First-principles data

one N2 molecule on free-standing graphene with a 16-atom hole (four rings, fused as in pyrene) whose 10 rim atoms are replaced by O was studied in r²SCAN+rVV10 (remark: r2SCAN+rVV10 missed its lab check on the few such cases measured), where its adsorption energy at the physisorption minimum (negative for binding) equals -0.113 eV.